First-principles data

HfSeS in P$\bar{3}$m1, temperature: 300 / r2SCAN+D4 / maximum over directions of the lattice thermal conductivity (LTC) at 300 K using r²SCAN with a dispersion correction: 13.3 W m⁻¹ K⁻¹ / lowest directional κ$_L$ at 300 K (r2SCAN, phonon BTE): 1.02 W m⁻¹ K⁻¹ / maximum-to-minimum directional phonon thermal conductivity ratio at 300 K from vdW-corrected r²SCAN: 13.0 / isotropic average of the lattice thermal conductivity tensor at 300 K without isotopic disorder (phonon Boltzmann equation, r2SCAN meta-GGA): 9.25 W m⁻¹ K⁻¹ / mean phonon Γ/ω (r2SCAN+vdW, 300 K): 2.7 % / fraction of the phonon thermal conductivity carried by interband tunneling at 300 K (r2SCAN BTE): 1 %
LuOI in R-3m, temperature: 300 / r2SCAN+rVV10 / maximum over directions of the lattice thermal conductivity (LTC) at 300 K using r²SCAN with a dispersion correction: 13.2 W m⁻¹ K⁻¹ / isotropic average of the lattice thermal conductivity tensor at 300 K without isotopic disorder (phonon Boltzmann equation, r2SCAN meta-GGA): 9.22 W m⁻¹ K⁻¹ / r2SCAN BTE 4ph share of heat-carrying phonon scattering at T = 300 K: 7 % / phonon mean free path at 50% cumulative lattice thermal conductivity at 300 K (BTE, r2SCAN): 39.6 nm